At the PBEsol level, CdGa2Se4 in I-4 (on the lattice of CdGa2S4) shows a total (electronic + ionic) dielectric constant of 11.2. Experiment gives unstrained CdGa2Se4 (I-4) a static permittivity of 8.2 (along c). According to PBEsol, Ba2O6TiZr in No. 225 (initially in the Fm-3m phase) has a total (electronic + ionic) dielectric constant of 108.7. At the PBEsol level, AlInO3 in No. 161 shows a total (electronic + ionic) dielectric constant of 13.4. According to PBEsol, rutile-type O2Zr (-1% (001) biaxial strain) has a total (electronic + ionic) dielectric constant of 34.7. In experiments on unstrained O2Zr (phase not stated), the static permittivity is 25 (approximate value). According to PBEsol, Al2N3Sc in No. 71 (with the lattice vectors of GaAl2N3) has a total (electronic + ionic) dielectric constant of 25.0. At the LDA level, F2HK in No. 140 (under biaxial strain of +2.4% in the (110) plane, other dimensions fixed) shows a total (electronic + ionic) dielectric constant of 5.7. At the PBE level, ordered Rb0.5K0.5Cl in No. 123 (-2.4% [001] uniaxial strain, lateral dimensions fixed) shows a total (electronic + ionic) dielectric constant of 8.6. According to PBEsol, berlinite-type GaO4P has a total (electronic + ionic) dielectric constant of 5.9. As measured, it has a static permittivity of 6.6 (along c, constant stress). At the PBE+D3(BJ) level, S in No. 154 shows a total (electronic + ionic) dielectric constant of 6.1. Measurements on S (Fddd) find a static permittivity of 3.9 (293 K). At the PBEsol level, theta-Al2O3 (+2% uniaxial strain parallel to [001]) shows a total (electronic + ionic) dielectric constant of 9.0. In the lab, unstrained Al2O3 (phase not stated) shows a static permittivity of 9.5 (alumina). According to PBE+D3(BJ), ordered WS1.5Te0.5 in No. 26 (-3.6% uniaxial strain parallel to [100]) has a total (electronic + ionic) dielectric constant of 13.6. At the PBEsol level, O4SiTi in No. 65 (remark: doubtful) shows a total (electronic + ionic) dielectric constant of 102.4. When Ti0.5Si0.5O2 (alloy) is measured, the static permittivity is 23 (sol-gel film calcined at 600 C, 0.5 kHz to 13 MHz, approximate).